{"compound": "rutile GeO2", "space_group": "P42/mnm", "system": "Y on Ge's site, charge -1", "method": "DFT-PBEsol", "remark": "rough, as an atom is too loosely held to be harmonic", "on-site IFC of Y (softest axis) [eV/Å²]": 13.1, "on-site force constant of Y along the intermediate principal axis [eV/Å²]": 24.3, "on-site spring constant k_max of yttrium in the direction of greatest stiffness [eV/Å²]": 31.5}